{"formula": "HfNiSi", "case": "(110) thin film, around 10 Å in thickness, indices relative to the ordered structure's axes, outermost Hf exchanged for Pd", "xc": "HSE03", "remark": "doubtful: this k-mesh is coarse for a metal", "electron work function [eV]": 4.6}